Formula & Space group & Method & Remark & Formation energy from the elements [eV/atom] & observed \\
\hline
L12 FeCu$_{3}$ & - & DFT-LDA & not the ground state & 0.26 & - \\
orthorhombic Ti$_{3}$WAl$_{8}$ & Amm2 & SCAN & doubtful: it includes the strain energy of another functional's geometry & -0.35 & - \\
Sr3Hf2ZrO9 & P-3m1 & SevenNet-0 (machine-learned potential) & - & -3.34 & - \\
hexagonal SiC & P6$_{3}$/mmc & DFT (PBE) & - & 0.51 & SiC (β, cubic, F-43m): formation enthalpy -65.3 kJ/mol, or -0.338 eV/atom (298 K) \\